DFT results

compound; theory; electron complexity factor (HSE06); effective mass m* of electrons along the axis of smallest mass from the HSE06 hybrid functional [m_0]; m_e* (HSE06, heaviest direction) [m_0]; minimum vertical separation between the two lowest conduction bands near the CBM (HSE06) [eV]; assured n-type complexity factor calculated with the HSE06 hybrid functional; assured electron density-of-states effective mass (HSE06) [m_0]
scheelite-type TcAgO4; HSE06 hybrid DFT; 1.9; 1.15; 2.48; 0.29; 1.9; 2.15